Calculated properties

(010)-oriented Ga2InAs2Sb surface (space group #8), 4.2 Å slab; r²SCAN; theoretical band gap 1.7 eV
GaInSSe2 (space group #160); HSE06+D3(BJ); theoretical Eg (direct) 1.453 eV
Ge2Bi3SbTe8 (space group #8); LDA; hole effective mass (harmonic mean over directions) 0.329 m₀
Pd8Pt (space group #139); BEEF-vdW; D(E) averaged from about 0.2 eV below to about 0.2 eV above EF 2.141 states/eV per atom
(010)-oriented ZrSc5P6 surface (space group #12), 11.1 Å slab; GGA-PBEsol; D(E) averaged from about 0.2 eV below to about 0.2 eV above EF 0.253 states/eV per atom
ScRh2NiB (space group P4/mmm); r2SCAN-L; D(E) averaged from about 0.4 eV below to about 0.4 eV above EF 0.164 states/eV per atom
CoFeNb10 (space group #139); PET-OMat-S (machine-learned potential); E_form 0.0 eV per atom
tin carbide (SnC) (space group #166), Li incorporated on the Sn sublattice, 1 out of 14; r²SCAN; D(E) averaged from about 0.4 eV below to about 0.4 eV above EF 0.149 states/eV per atom
CuAu2Y3Mg3 (space group #157), neutral Cu-on-Mg antisite defect, supercell size: 27 atoms, reference: pure elements; PET-MAD-S 1.6 (machine-learned potential); energy of formation 0.4 eV
NiCrBaAs2 (space group #119), neutral Ba-site vacancy, supercell size: 25 atoms, reference: pure elements; rVV10 (remark: doubtful: it includes the strain energy of another functional's geometry); energy of formation 2.1 eV
PtV3Hf2 (space group #166), Zn incorporated on the Pt sublattice, 1 out of 4; r²SCAN; D(E) averaged from about 0.4 eV below to about 0.4 eV above EF 0.869 states/eV per atom
L12 Ru3Nb, Ni incorporated on the Ru sublattice, 1 out of 24; HSE; energy of substitution -0.1 eV